First-principles data

According to DFT (r2SCAN), In_Al (site 1 of 2) in hexagonal Laves phase zirconium dialuminide (1 in every 24 substituted) has a substitution energy of 0.80 eV.
According to HSE06@PBE, the (110) surface of ZrGeTe4 (space group Cmc21) (3.8 Å film) has a calculated smallest direct gap of 1.855 eV.
At the hybrid DFT (HSE06) level, a nanosheet of rhombohedral GeBiSbTe4 (space group R3m, no. 160) (1 ML) (remark: doubtful: the step to a band edge, which was taken from another method's bands, may not hold here) shows a calculated band gap of 0.60 eV. In the lab, bulk GeBiSbTe4 (trigonal, R-3m) shows a band gap of 0.2 eV.
According to DFT (r2SCAN), orthorhombic Hf4CN3 (space group Cmmm, no. 65) has a lattice constant a of 6.434 Å, a lattice constant b of 9.085 Å and a lattice constant c of 3.209 Å.
According to rVV10, Bi substituting for Ge in Si4GeSn3 (space group Cm) (1 in 4) has a density of states within about 0.4 eV of the Fermi level of 0.142 states/eV per atom.
At the DFT (PBE) level, tetragonal IrPd2NiGe2(001) (space group P-4m2, no. 115) (19.1 Å thick film) shows a work function of 4.62 eV.
At the DFT (PBEsol) level, neutral V_Mg in rhombohedral MgCaO2 (space group R-3m, no. 166) (28 atoms/cell) shows a net spin moment of the cell of 1.972 μB and a largest spin moment on one atom of 0.224 μB.
According to DFT-LDA, monoclinic ordered TiSi0.5Ge0.5(100) (space group C2/m, no. 12) (8.7 Å thick film) has a density of states within about 0.2 eV of the Fermi level of 0.745 states/eV per atom.